Calculated properties

With r2SCAN+rVV10, we obtain for a (110) superlattice of perovskite SrTiO3 and SrHfO3 (1 and 3 cation planes in turn, stress-free, space group P21) (remark: not checked against measurements) an average bond length at the Sr sites of 2.703 Å, a d_min of Sr bonds of 2.506 Å, an effective coordination number of Sr of 8.9, a largest deviation of Sr from its ideal lattice site of 0.24 Å, an average bond length at the Ti sites of 1.943 Å and a d_min of Ti bonds of 1.829 Å.
Calculations on Rh migration by the vacancy mechanism in Ni2Al3 (P-3m1) (on Ni's site, paired with a vacancy of Ni) with r2SCAN (remark: not checked against measurements) yield a binding energy of the solute–vacancy pair (positive values mean binding) of 0.05 eV.
Calculations on the reaction YCl2* + F* + HCl(g) → YCl3* + HF(g) at the added Y atom (originally bonded to 6 F) on YF3(010) with one added YF3 unit (1.66 nm² cell) with HSE06-D3(BJ)//r2SCAN+rVV10 (remark: not checked against measurements; a state may be metastable) yield a ligand-uptake reaction energy of 0.15 eV.
With r2SCAN, we obtain for an O atom (bonded to 1 In, 1 Ga and 2 Zn; 2.79 Å from the defect) at interstitial H (charge +1; as a hydroxyl; nearest metals Zn at 2.4 Å, Zn at 2.4 Å, Zn at 2.4 Å, Zn at 2.6 Å and In at 2.7 Å) in amorphous phase of In-Ga-Zn-O with 1:1:4 cation stoichiometry (remark: not checked against measurements; a learned potential made the glass; includes a lasting rearrangement of the glass; without the cell's charged background, about 0.2 eV higher per unit of positive charge; with the core hole its sign may differ) an O 1s binding energy shift without final-state effects, relative to the O average in the defect-free film of 0.40 eV and an O 1s binding energy shift without final-state effects, relative to the same atom in the absence of the defect of -0.03 eV.
With r2SCAN, we obtain for H grain-boundary diffusion in the Σ = 11 (113)[1-10] symmetric tilt GB of FCC Ir (remark: this method missed its lab check) an Em(H_i) along [1-10] of 0.11 eV and an Em(H_i) along [33-2] of 0.57 eV.
Calculations on a Ga atom (bonded to 4 O and 1 H; to 4 O without the defect; 2.11 Å from the defect) at an O vacancy holding one H (charge -1; as H on metal; the missing O was bonded to 1 In and 2 Ga; nearest metals Ga at 1.3 Å, Ga at 1.8 Å, In at 2.4 Å, Ga at 3.1 Å and Ga at 3.6 Å) in a-In-Ga-O (cation ratio In:Ga = 1:5) with HSE06 on r2SCAN geometries (remark: such values missed their lab check; a learned potential made the glass; the structure isn't a minimum in HSE06; it may ionize in a larger cell; metals trap two of the electrons, and in HSE06 such forms are almost never as stable as charge +1) yield a C_Q(⁷¹Ga) of -18.1 MHz.
With r2SCAN, we obtain for O on As's site at the Al core of the 30° Shockley partial in AlAs (F-43m) (Burgers vector 1/6⟨112⟩, line along ⟨110⟩, glide plane (111), core structure: glide set, with its core atoms paired along the line, one defect per 16.1 Å of line) (remark: this method missed its lab check in Si; includes the potential of a charged line, which depends on the cell) a binding energy to the dislocation (positive = attractive) at a Fermi level 0.69 eV above the VBM of 1.11 eV and a binding energy to the dislocation (positive = attractive) at a Fermi level 1.4 eV above the VBM of 1.05 eV.
With PBEsol on r2SCAN geometries, we obtain for one impact of a neutral 25 eV Ar atom on fluorinated monoclinic HfO2(-111) with 18.3 F per nm², after 2.3 exchanges per nm² of O for 2 F (normal incidence, b(F) = 1.32 Å and b(Hf) = 0.56 Å, with F 1.0 Å above and Hf 0.5 Å below the top, Ts = 0 K) (remark: not checked against measurements; one trajectory, not a mean; too near zero to tell its sign) a net impact-induced energy change after slab relaxation, counting departed species at rest and taking the unimpacted slab plus free projectile as zero of 0.12 eV.
Calculations on the C_i–P_Ru defect pair in ruthenium (Ru) (#194) (96-atom host supercell, defects separated by 1.74 Å, no host atom adjacent to both, 4 ruthenium atoms next to the carbon) with r2SCAN yield a change in total relaxation volume on association of the two defects of -1.0 Å^3, a largest shift in position of any host atom of 0.16 Å, a partial charge on carbon from Bader analysis of -1.18 e, a minimum C-Ru distance of 2.04 Å, a partial charge on phosphorus from Bader analysis of 0.51 e and a minimum P-Ru distance of 2.24 Å.
With r2SCAN ΔSCF, we obtain for an O atom (neighbours Ga at 1.83 Å (which has 4 O), Zn at 1.89 Å (4 O), Zn at 1.90 Å (4 O); 2.83 Å from the defect) at an O vacancy holding one H (charge +1; as H on metal; the missing O was bonded to 2 Ga and 1 Zn; nearest metals Ga at 1.7 Å, Zn at 3.0 Å, Ga at 3.0 Å, Ga at 3.2 Å and Ga at 3.5 Å) in amorphous Ga-Zn oxide (Ga:Zn = 2:1) (remark: not checked against measurements; a learned potential made the glass; includes a lasting rearrangement of the glass; without the cell's charged background, about 0.2 eV higher per unit of positive charge) a XPS chemical shift ΔEb of the O 1s level relative to its mean in the defect-free film of -0.24 eV.
With LAK on r2SCAN geometries, we obtain for an O atom (neighbours Ga at 1.89 Å (which has 3 O), Zn at 1.99 Å (4 O), Zn at 2.04 Å (4 O), In at 2.25 Å (5 O); 2.82 Å from the defect) at an O vacancy holding one H (charge 0; as H on metal; the missing O was bonded to 1 In, 1 Ga and 2 Zn; nearest metals Ga at 2.0 Å, Zn at 2.2 Å, In at 2.3 Å, Zn at 2.4 Å and In at 3.5 Å) in amorphous form of InGaZnO4 (remark: a learned potential made the glass; it may ionize in a larger cell; this form is never the stable one in HSE06) a s-orbital spin population in the atom's PAW sphere of 0.014 electrons and a p-projected spin density integrated over the atomic PAW sphere of 0.060 electrons.
Calculations on an O atom (bonded to 3 In and 1 Zn at 2.07 to 2.20 Å) in amorphous phase of In-Ga-Zn-O with 3:2:1 cation stoichiometry (melt-quench model no. 6, without defects) with HSE06 on r2SCAN geometries (remark: such values missed their lab check; a learned potential made the glass) yield a ¹⁷O NMR quadrupolar coupling parameter C_Q of 2.21 MHz.
Calculations on a Ga atom (bonded to 5 O; 3.44 Å from the defect) at interstitial H (charge +1; as a hydroxyl; nearest metals Zn at 2.5 Å, In at 2.7 Å, Zn at 2.7 Å, In at 2.8 Å and Ga at 3.1 Å) in amorphous phase of In-Ga-Zn-O with 2:3:1 cation stoichiometry with r2SCAN (remark: such values missed their lab check; a learned potential made the glass; includes a lasting rearrangement of the glass; the sign means little, as η is near 1) yield a C_Q(⁷¹Ga) of -17.1 MHz and an electric-field-gradient (EFG) asymmetry η of 0.94.
Calculations on vacancy-mediated migration of K in platinum dialuminide (PtAl2) (#225) (substitutional on the Al site, paired with V_Al) with r2SCAN yield a Bader charge on K in the most stable configuration of 0.71 e, a local magnetic moment on K in the most stable configuration of 0 Bohr magnetons, a defect-induced volume change upon relaxation, lowest-energy state of 8.2 Å^3, a shortest K–Pt interatomic distance in the most stable configuration of 2.91 Å and a shortest K–Al interatomic distance in the most stable configuration of 3.25 Å.
Calculations on the gas-phase silylation GeH4 + SiH2Cl2 → GeH3SiHCl2 + H2 with ωB97M-V//ωB97X-D3(BJ) (remark: not checked against measurements) yield an enthalpy of reaction at 298 K of 2.6 kJ mol⁻¹, a Gibbs free energy of reaction at 100 °C and 1 bar of 6.6 kJ mol⁻¹, a Gibbs free energy of reaction at 200 °C and 1 bar of 7.4 kJ mol⁻¹, a Gibbs free energy of reaction at 300 °C and 1 bar of 8.0 kJ mol⁻¹ and a Gibbs free energy of reaction at 400 °C and 1 bar of 8.3 kJ mol⁻¹.
With binary-encounter-Bethe (BEB) theory on G0W0 levels//ωB97X-D3(BJ), we obtain for gaseous MoF2 (name: molybdenum difluoride) (remark: not checked against measurements) a Maxwellian electron-impact ionization rate coefficient at Te = 2 eV of 2.6e-16 m³/s, a Maxwellian electron-impact ionization rate coefficient at Te = 3 eV of 1.8e-15 m³/s, a Maxwellian electron-impact ionization rate coefficient at Te = 5 eV of 1.1e-14 m³/s and a Maxwellian electron-impact ionization rate coefficient at Te = 10 eV of 5.2e-14 m³/s.